CH₃CH₂CH₂C* → CH₃CH₂CHC* + H* on Mo(110)
functional: optB88-vdW//rev-vdW-DF2
remark: the same calculation in rev-vdW-DF2 missed its lab check
activation energy (E_a) relative to the adsorbed reactant state: 0.43 eV

gas-phase dissociative electron attachment e⁻ + ZrCpBr3 → ZrCpBr2 + Br⁻
functional: PBE0-D3(BJ)//ωB97X-D3(BJ)
remark: not checked against measurements
thermochemical threshold E_th(0 K): 0.76 eV